First-principles data

TiNbVB6 (P-6m2); r²SCAN; calculated band-gap energy: 0.00 eV
rhombohedral GaVB<sub>2</sub>O<sub>6</sub> (R-3, #148); HSE06; calculated band-gap energy: 3.54 eV